1. Rh (space group Fm-3m), cleavage through a sheet of Pt on Rh sites in the (111) plane, 4.0 Pt per nm² or 1 per 4 primitive cells of the plane, neutral cell, cut between atomic planes 2.19 Å apart: r²SCAN (remark: this method missed its lab check; r2SCAN probably overstates the clean faces' magnetism) change in relaxed cleavage energy per platinum atom (energy of segregation from the crystal to the cleaved surface, negative means embrittlement) -0.37 eV, change in relaxed work of separation ΔW_sep/W_sep,0 relative to the pure crystal -5.2 %